Calculated properties

Na2SnCl4F2 in C2/m; GGA-PBEsol (remark: doubtful); hole mass (harmonic mean over directions) 2.141 m_e
Ga2AlNAs2 in Cm; HSE12 (remark: doubtful); computed band gap 0.41 eV
BeZn4S5 in I-4m2, on the lattice of BeZn4Se5; HSE; computed smallest direct gap 3.010 eV
SrTiIrGa in #216; MACE-MPA-0 (machine-learned potential); lowest optical phonon at the zone centre (negative if imaginary) 95.49 cm⁻¹
Re3Al2Si4 in #5; GGA-PBEsol; elastic Debye temperature 504.1 K
Mg2ZnCdTe4 in #6, +2.4% biaxial strain in the (001) plane; AM05; energy relative to the unstrained cell 6.715 meV/atom; mean in-plane stress, positive in tension 1.350 GPa
AlGa3PAs2Sb in #1; HSE; density 4.723 g/cm³; mean distance to the nearest neighbour 2.444 Å; lattice constant a 5.745 Å; lattice constant b 5.745 Å; lattice constant c 7.029 Å; mean distance from Ga to its 4 nearest neighbours 2.489 Å
K4NaAg3O4 in #121; MACE-MPA-0 (machine-learned potential); volume 18.0 Å³/atom
ZrTe in P4/nmm; PET-OMAD-S+D3(BJ) (machine-learned potential); lowest optical phonon at the zone centre (negative if imaginary) 79.78 cm⁻¹
LaZn3Si in #99; MACE-MPA-0 (machine-learned potential) (remark: without LO-TO splitting); highest zone-center phonon frequency 301 cm-1
Y3Sc2InN6 in #123; HLE17; mean electron effective mass 0.33 m_e
Sn5Si3 in #8; HSE; volume 28.9 Å³/atom